{"formula": "Li3Mg2IrO6", "sg": "C2/m", "xc": "DFT (r2SCAN)", "electric field gradient V_zz at Mg [×10²¹ V/m²]": 0.29, "asymmetry parameter of the electric field gradient at Mg": 0.32, "size of the Mg NMR quadrupolar coupling C_Q [MHz]": 1.39, "maximum magnesium nuclear quadrupole resonance (NQR) frequency [MHz]": 0.408}
{"formula": "Mg3RhAu2Ga3", "sg": "P-62m", "xc": "DFT (r2SCAN)", "electric field gradient V_zz at Mg [×10²¹ V/m²]": 0.60, "asymmetry parameter of the electric field gradient at Mg": 0.47, "size of the Mg NMR quadrupolar coupling C_Q [MHz]": 2.91, "maximum magnesium nuclear quadrupole resonance (NQR) frequency [MHz]": 0.838, "electric field gradient V_zz at Rh [×10²¹ V/m²]": 7.83, "asymmetry parameter of the electric field gradient at Rh": 0.00}
{"formula": "Rb2KPuO5", "sg": "Immm", "xc": "r²SCAN+U", "electric field gradient V_zz at Rb [×10²¹ V/m²]": -8.22, "asymmetry parameter of the electric field gradient at Rb": 0.01, "size of the Rb NMR quadrupolar coupling C_Q [MHz]": 26.5, "maximum rubidium nuclear quadrupole resonance (NQR) frequency [MHz]": 13.3, "electric field gradient V_zz at K [×10²¹ V/m²]": 3.00, "asymmetry parameter of the electric field gradient at K": 0.06}
{"formula": "ZrRu3Al2", "sg": "P4/mmm", "xc": "DFT (r2SCAN)", "electric field gradient V_zz at Zr [×10²¹ V/m²]": -2.13, "asymmetry parameter of the electric field gradient at Zr": 0.00, "size of the Zr NMR quadrupolar coupling C_Q [MHz]": 9.08, "maximum zirconium nuclear quadrupole resonance (NQR) frequency [MHz]": 2.72, "electric field gradient V_zz at Al [×10²¹ V/m²]": -0.56, "asymmetry parameter of the electric field gradient at Al": 0.00}
{"formula": "BaMnSn2F8", "sg": "P-1", "xc": "r²SCAN+U+rVV10", "electric field gradient V_zz at Ba [×10²¹ V/m²]": -7.09, "asymmetry parameter of the electric field gradient at Ba": 0.48, "size of the Ba NMR quadrupolar coupling C_Q [MHz]": 40.5, "maximum barium nuclear quadrupole resonance (NQR) frequency [MHz]": 21.0, "electric field gradient V_zz at Mn [×10²¹ V/m²]": 7.85, "asymmetry parameter of the electric field gradient at Mn": 0.24}
{"formula": "K2FeP2S6", "sg": "P21/c", "xc": "DFT (r2SCAN)", "electric field gradient V_zz at K [×10²¹ V/m²]": -1.04, "asymmetry parameter of the electric field gradient at K": 0.42, "size of the K NMR quadrupolar coupling C_Q [MHz]": 1.51, "maximum potassium nuclear quadrupole resonance (NQR) frequency [MHz]": 0.776, "electric field gradient V_zz at Fe [×10²¹ V/m²]": 15.2, "asymmetry parameter of the electric field gradient at Fe": 0.66}
{"formula": "CoTi3Sn2(PO4)6", "sg": "P1", "xc": "r²SCAN+U", "electric field gradient V_zz at Co [×10²¹ V/m²]": 9.25, "asymmetry parameter of the electric field gradient at Co": 0.18, "size of the Co NMR quadrupolar coupling C_Q [MHz]": 94.0, "maximum cobalt nuclear quadrupole resonance (NQR) frequency [MHz]": 20.1}
{"formula": "Sr2PtZn4Ga3", "sg": "P-4m2", "xc": "DFT (r2SCAN)", "electric field gradient V_zz at Sr [×10²¹ V/m²]": -0.54, "asymmetry parameter of the electric field gradient at Sr": 0.66, "size of the Sr NMR quadrupolar coupling C_Q [MHz]": 3.97, "maximum strontium nuclear quadrupole resonance (NQR) frequency [MHz]": 0.637}